crystal & symmetry & functional & remark & energy of formation [eV per atom] & measured \\
\hline
In2Al2N3Sb & Pmm2 & PBEsol & - & -0.36 & - \\
orthorhombic ScGaAlN3 & #44 & WC & doubtful: it includes the strain energy of another functional's geometry & -1.37 & - \\
tetragonal WPdNi2Ge2 & #99 & LDA & doubtful: it includes the strain energy of another functional's geometry & -0.19 & - \\
LiCaAs & P4/nmm & MS-B86bl & - & -0.72 & - \\
trigonal HfSnS2Te2 & #164 & LDA & - & -0.69 & - \\
hexagonal HfTaAlC & #187 & PBEsol & - & -0.67 & - \\
tetragonal HfIr2In & #139 & LDA & - & -0.70 & - \\
tetragonal MgZnCdSnSe4 & #82 & PBEsol & - & -0.59 & - \\
tetragonal K2BaTa2O7 & #139 & r2SCAN+D3(BJ) & - & -3.03 & - \\
BaSrCuGa & R3m & HSE06 & - & -0.24 & - \\
trigonal Cs2ZrCl6 & #164 & PBEsol & - & -2.08 & Cs2ZrCl6 (Fm-3m): formation enthalpy -1992 kJ/mol (298 K) \\
orthorhombic VMoGe4 & #65 & HSE06 & doubtful: it includes the strain energy of another functional's geometry & -0.15 & - \\